DFT results

## gas-phase reaction Ta(NMe2)2 → Ta(NMe2) + NMe2
PBE0-D3(BJ) results
Ta-N bond length to the leaving ligand in the reactant: 1.929 Å
total Wiberg-Mayer bond order to the dissociating ligand: 1.17
compliance-based force constant of the bond that breaks: 393 N/m
Bader charge of the leaving ligand in the reactant: -0.54 e
De (frozen fragment geometries): 407 kJ mol⁻¹

## the gas-phase reaction TaF5(NHMe2) → TaF5 + HNMe2
PBE0-D3(BJ) results
Ta-N bond length to the leaving ligand in the reactant: 2.325 Å
total Wiberg-Mayer bond order to the dissociating ligand: 0.37
compliance-based force constant of the bond that breaks: 122 N/m
Bader charge of the leaving ligand in the reactant: 0.15 e
De (frozen fragment geometries): 191 kJ mol⁻¹